Computed values

| Compound | Symmetry | Functional | Reflectance (450 nm) [%] | Reflectance (550 nm) [%] | Reflectance (633 nm) [%] | Reflectance (650 nm) [%] |
|---|---|---|---|---|---|---|
| YNi₂Cu₄ | I4/mmm, #139 | r2SCAN meta-GGA | 52 | 55 | 57 | 58 |
| Rb₄CoH₆ | Im3̄m, #229 | r2SCAN meta-GGA | 4 | 1 | 3 | 2 |
| Mg₂Au₄Zn | C2/m, #12 | r2SCAN meta-GGA | 70 | 72 | 79 | 80 |
| Sc₅Mg₂Pt₂In | P4/mbm, #127 | r2SCAN meta-GGA | 48 | 50 | 49 | 49 |
| Hf₂Pd₂Au | Cmcm, #63 | r2SCAN meta-GGA | 36 | 39 | 41 | 40 |
| Ta₄PtSi | P4/mcc, #124 | r2SCAN meta-GGA | 55 | 54 | 54 | 55 |
| B20 iron germanide | - | r2SCAN meta-GGA | 49 | 49 | 51 | 51 |
| MoRh₅Ga₄ | P4/mmm, #123 | r2SCAN meta-GGA | 52 | 53 | 54 | 54 |